the gas-phase reaction TaMeF4 → TaMeF3 + F by CCSD(T)//PBE0-D3(BJ) -> BDE at 298 K 597.3 kJ mol⁻¹